First-principles data

[CCSD(T)//ωB97X-D3(BJ)] the gas-phase ligand exchange SiCl4 + BH3 → SiHCl3 + BH2Cl (remark: not checked against measurements): enthalpy of the singlet transition state relative to the separated reactants at 298 K = 66.8 kJ/mol